DFT results

Crystal  Symmetry  Case  Functional  Remark  γ_surf [J m-2]
NbMn2  Fd-3m  (110) surface  r2SCAN+rVV10  -  2.54
AuLi8  I4/mmm  (101) surface  r²SCAN  -  0.52
PV2  Amm2  (031) surface  r²SCAN  -  2.25
ZrBe4C3  R-3m  (0001) surface  r²SCAN  -  1.79
AlNb3  P4/mmm  (110) surface  r²SCAN  -  2.18
H4IrO4Th3  Amm2  (100) surface  r2SCAN+rVV10  -  0.99
FrHgSb  P63/mmc  (0001) surface  r2SCAN+rVV10  -  0.38
BOs3U  Pm-3m  (100) surface  PBEsol  -  2.06
Bi2SeY2Zr  P6_3/mmc  (10-12) surface  r²SCAN  perhaps lowered by a distortion  0.83
monoclinic N2O4  -  (100) surface  r2SCAN+rVV10  -  0.10
Ba2Sr2MnFeTaWO12  R3  (0001) surface  r²SCAN  -  1.09
BeFe4SiV2  P4/mmm  (210) surface, treated as non-magnetic  r²SCAN  -  3.75
Ca6Pt5RhF24  P-1  (20-1) surface  r²SCAN  -  0.54
Ge2O6Si  P4_2/mnm  (100) surface  r²SCAN  -  1.20
Al4Ir3Mn4  P4/mmm  (113) surface  r²SCAN  -  1.76
Li2Pb2S3  C2/m  (11-2) surface  r²SCAN  -  0.33